Calculated properties

According to DFT (LDA), monoclinic Pt2Pd2GeSi3 (Pm, No. 6) (remark: doubtful: it includes the strain energy of another functional's geometry) has a ΔEf of -0.64 eV atom⁻¹.